Simulation summary

β-Si3N4(0001) with mixed NH2 (6.0 per nm²) and NH (6.0 per nm²) termination, reaction N-WF5* + NH3 → N-WF4(NH2)* + HF (co-reactant's ligand exchange; following N-H* + WF6 → N-WF5* + HF; the grafted W is bonded to one N of the surface; one surface proton has also moved), cell cross-section 1.50 nm² parallel to the surface by rev-vdW-DF2//r2SCAN+rVV10 (remark: not checked against measurements) -> adsorption energy before reaction, E(adsorbed) − E(separated) -0.38 eV, net reaction energy including product desorption, from separated reactants to separated products 0.65 eV, energy of reaction from isolated reactants to isolated products, at the best site identified 0.64 eV, ΔE_rxn from the separated reactants to the adsorbed products, prior to desorption 0.12 eV, desorption energy of the gas-phase product 0.53 eV
W on In's site with added H near the interface of amorphous Al2O3 on bixbyite In2O3(001), 0.9 Å into the bixbyite In2O3 from interface 1 by HISS (remark: one site in one model; a metastable level in HSE06; the passivant doesn't stay bonded at the defect; its depth differs with its charge; the same calculation in HSE06 missed its lab check) -> ε(+2/+1) − E_VBM of bixbyite In2O3 3.54 eV
interstitial O2 in amorphous In-Zn-O (In:Zn = 5:1), void-adjacent site, q = 0 geometry: triplet O2, no metal bond on one O, d(O–In) = 2.46 Å for the other, EF = E_CBM, referenced to gas-phase O2 by HSE06 (relaxed in HSE06) (remark: a learned potential made the glass; not checked against measurements, and a related check on crystals missed; without dispersion; one site in one model) -> defect formation energy, q = 0 0.97 eV, defect formation energy, q = -1 0.42 eV, defect formation energy, q = -2 0.40 eV
Si0.5Ge0.5(100)-(2×1) surface, each dimer atom capped by one H, etch step (*Ge)2(*SiH)GeH + H2O(g) → (*Ge)(*SiH)GeH(OH) + *GeH (H2O breaking the Ge-Ge back bond), simulation cell with a 1.22 nm² cross-section parallel to the surface by ωB97M-V//r2SCAN+rVV10 (remark: not checked against measurements; one random arrangement of the alloy) -> E_ads of the reactant prior to reaction (more negative = stronger binding) -0.25 eV, reaction energy referenced to the separated reactants 0.72 eV
subsurface nitrogen occupying an interstitial position in Si-terminated tetragonal WSi2(112), most stable subsurface site within 2.15 Å of the surface, 1.2 N per nm² by RPBE on rescaled rev-vdW-DF2 geometries (remark: the same calculation in rev-vdW-DF2 missed its lab check on pure metals) -> energy of absorption per N atom from NH3 gas with release of 3/2 H2 gas (negative if exothermic) 2.40 eV, relative energy (on-surface nitrogen taken as zero) 2.15 eV
MoOCl4(ads) → MoCl4(ads) + O(ads) on Mo(110) at a H precoverage of 10.7 nm⁻², 1.12 nm² of surface per periodic cell by harmonic transition-state theory on rev-vdW-DF2 (remark: this method missed its lab check on clean surfaces' barriers; an adsorbed state may be short-lived; it may split as it lands; the layer rearranges into a higher form than its reference, and a lower one may exist; no saddle, as the path falls straight to the products; may be too fast, as any rise to the separated fragments isn't counted) -> log10(k1/s⁻¹), forward step, T = 200 °C 10.2, log10(k1/s⁻¹), forward step, T = 300 °C 10.5, log10(k1/s⁻¹), forward step, T = 400 °C 10.8
Al_i in amorphous Y2Si2O7, charge state +3, averaged over cells by DD-PBE0 on r2SCAN geometries (remark: not checked against measurements; a learned potential made the glass; a lower path may be missing) -> barrier for 10 Å migration out of its deepest site 4.55 eV
gas-phase reaction Mo(N(CH3)2)4 → Mo(CH3NCH2)(N(CH3)2)2 + HN(CH3)2 by r2SCAN+rVV10//PBE0-D3(BJ) (remark: the same calculation in ωB97M-V missed its lab check on main-group barriers; the products need a change of spin) -> activation enthalpy ΔH‡ at 298 K, one step 163.2 kJ mol⁻¹
atomic H adsorbed on GaN(10-10), with one OH on each top Ga and one H on each top N, coverage 1.01 per nm² by r2SCAN+rVV10 (remark: a self-trapped state could be lower; the gap nearly closes, so it's sensitive to the cell and method) -> net atoms-in-molecules (Bader) charge on the adsorbate 0.64 e, VL shift upon adsorption -1.49 eV, magnitude of the net Hirshfeld spin moment on the adsorbate 0.01 μ_B
beta-Ga2O3 (C2/m), Cl on O's site, in its lowest form at each charge by DD-r2SCAN (remark: not checked against measurements) -> relaxation volume ΔV_rel of the +1 charge state, Fermi energy at the valence band edge 9.6 Å3, relaxation volume in charge state +1 with the Fermi level at the conduction band minimum 16.7 Å3, ∂E^f/∂ε_biax, (001) plane, tensile ε > 0, q = +1, EF = VBM -103 meV/%, strain derivative of the defect formation energy under uniaxial tension along [100], charge state +1, Fermi level at the VBM -7 meV/%
cubic titanium carbide, Zr_Ti defect by r2SCAN meta-GGA (remark: not checked against measurements) -> defect relaxation volume 6.4 Å3, strain derivative of the formation energy under tensile biaxial strain in the (001) plane -158 meV/%, dE_f/dε (uniaxial stress ∥ [100], tensile ε > 0) -64 meV/%
gaseous Sn(NMe2)2, name: bis(dimethylamido)tin by ωB97M-V without VV10//ωB97X-D3(BJ) (remark: not checked against measurements) -> isotropic static electronic polarizability 17.5 Å3